Simulation summary

DD-PBE0 on HSE06 geometries gives a complex of fluorine on the oxygen site and scandium on the magnesium site in MgO (magnesium monoxide) (charge 0, spin 1, about Cs symmetry, nucleus: Sc with 5 O at 2.19 to 2.26 Å and 1 F at 2.34 Å, part of the defect and with the most spin) (remark: not checked against measurements; the ground state is unsure) a quadrupole coupling eQVzz/h of ⁴⁵Sc of 15.0 MHz.